Calculated properties

r2SCAN gives GaIr₂Nb₂Sb (I-42d) (at 300 K) a κL,a of 19 W/(m K), a b-axis lattice thermal conductivity of 19 W/(m K) and a c-axis lattice thermal conductivity of 17 W/(m K).